Computed values

Compound & Space group & Functional & Result \\
\hline
FeCoRh2 & I-4m2, #119 & r2SCAN & field gradient Vzz (Fe) -0.57 ×10²¹ V/m²; field gradient's asymmetry (Fe) 0.00; field gradient Vzz (Co) -3.32 ×10²¹ V/m²; field gradient's asymmetry (Co) 0.00; quadrupole coupling size (Co) 33.7 MHz; highest NQR line (Co) 7.22 MHz \\
Zn2(AsO4)(OH) & Pnnm & r2SCAN & field gradient Vzz (H) 4.23 ×10²¹ V/m²; field gradient's asymmetry (H) 0.02; quadrupole coupling size (H) 0.292 MHz; highest NQR line (H) 0.221 MHz; field gradient Vzz (As) -1.80 ×10²¹ V/m²; field gradient's asymmetry (As) 0.99 \\
La2Si4CN6 & Pnma, #62 & r2SCAN & field gradient Vzz (C) -0.27 ×10²¹ V/m²; field gradient's asymmetry (C) 0.85 \\
LaFeGe & P4/nmm, #129 & r2SCAN & field gradient Vzz (La) 4.39 ×10²¹ V/m²; field gradient's asymmetry (La) 0.39; quadrupole coupling size (La) 21.9 MHz; highest NQR line (La) 4.61 MHz; field gradient Vzz (Fe) 1.05 ×10²¹ V/m²; field gradient's asymmetry (Fe) 0.08 \\
Y4RuAg3 & P4/mmm & r2SCAN & field gradient Vzz (Ru) 2.37 ×10²¹ V/m²; field gradient's asymmetry (Ru) 0.00; quadrupole coupling size (Ru) 26.4 MHz; highest NQR line (Ru) 7.92 MHz \\
Fe2CuAl2 & R-3m, #166 & r2SCAN & field gradient Vzz (Fe) 1.65 ×10²¹ V/m²; field gradient's asymmetry (Fe) 0.00; field gradient Vzz (Cu) -4.42 ×10²¹ V/m²; field gradient's asymmetry (Cu) 0.00; quadrupole coupling size (Cu) 23.5 MHz; highest NQR line (Cu) 11.8 MHz \\
Ca2La3Rh2 & C2/m, #12 & r2SCAN & field gradient Vzz (Ca) 2.75 ×10²¹ V/m²; field gradient's asymmetry (Ca) 0.37; quadrupole coupling size (Ca) 2.71 MHz; highest NQR line (Ca) 0.573 MHz; field gradient Vzz (Rh) -4.19 ×10²¹ V/m²; field gradient's asymmetry (Rh) 0.21 \\
Cs2LuScS4 & P-3m1 & r2SCAN+rVV10 & field gradient Vzz (Cs) -20.7 ×10²¹ V/m²; field gradient's asymmetry (Cs) 0.00; quadrupole coupling size (Cs) 1.72 MHz; highest NQR line (Cs) 0.368 MHz; field gradient Vzz (Lu) 3.21 ×10²¹ V/m²; field gradient's asymmetry (Lu) 0.00 \\
Ga2Al2GeO8 & C2/m & r2SCAN & field gradient Vzz (Ga) 1.66 ×10²¹ V/m²; field gradient's asymmetry (Ga) 0.35; quadrupole coupling size (Ga) 6.87 MHz; highest NQR line (Ga) 3.50 MHz; field gradient Vzz (Al) -0.80 ×10²¹ V/m²; field gradient's asymmetry (Al) 0.72 \\
SrAgScS3 & P21/m, #11 & r2SCAN & field gradient Vzz (Sc) -1.51 ×10²¹ V/m²; field gradient's asymmetry (Sc) 0.83; quadrupole coupling size (Sc) 8.03 MHz; highest NQR line (Sc) 1.59 MHz \\
Tl2GeTe5 & P4/mbm, #127 & r2SCAN+rVV10 & field gradient Vzz (Ge) 3.00 ×10²¹ V/m²; field gradient's asymmetry (Ge) 0.01; quadrupole coupling size (Ge) 14.2 MHz; highest NQR line (Ge) 2.37 MHz \\
MnFeSn4 & I422, #97 & r2SCAN & field gradient Vzz (Mn) -4.10 ×10²¹ V/m²; field gradient's asymmetry (Mn) 0.09; quadrupole coupling size (Mn) 32.7 MHz; highest NQR line (Mn) 9.80 MHz; field gradient Vzz (Fe) -4.03 ×10²¹ V/m²; field gradient's asymmetry (Fe) 0.21 \\
LiThPt2Ga2 & P-3m1, #164 & r2SCAN & field gradient Vzz (Li) 0.01 ×10²¹ V/m²; field gradient Vzz (Th) -13.1 ×10²¹ V/m²; field gradient's asymmetry (Th) 0.00; quadrupole coupling size (Th) 981 MHz; highest NQR line (Th) 294 MHz; field gradient Vzz (Ga) 6.24 ×10²¹ V/m² \\
ThFe2Si2 & I4/mmm, #139 & r2SCAN & field gradient Vzz (Si) 2.82 ×10²¹ V/m²; field gradient's asymmetry (Si) 0.21 \\
Ba3BiSb & P21/c & r2SCAN+rVV10 & field gradient Vzz (Bi) -10.3 ×10²¹ V/m²; field gradient's asymmetry (Bi) 0.58; quadrupole coupling size (Bi) 105 MHz; highest NQR line (Bi) 17.0 MHz; field gradient Vzz (Sb) 7.38 ×10²¹ V/m²; field gradient's asymmetry (Sb) 0.36 \\
RbCrP2SeS6 & C2, #5 & r2SCAN+rVV10 & field gradient Vzz (Rb) 3.20 ×10²¹ V/m²; field gradient's asymmetry (Rb) 0.76; quadrupole coupling size (Rb) 10.3 MHz; highest NQR line (Rb) 5.65 MHz; field gradient Vzz (Cr) -0.59 ×10²¹ V/m²; field gradient's asymmetry (Cr) 0.11 \\